First-principles data

Crystal	Symmetry	System	Theory	Result
CdIn2SiO6	P-6m2, #187	-	r²SCAN	volume 13 Å³/atom
CaMg2Bi2	P-3m1	-0.5% biaxial strain in the (0001) plane	GGA-PBE	mean electron mass 0.05 m_e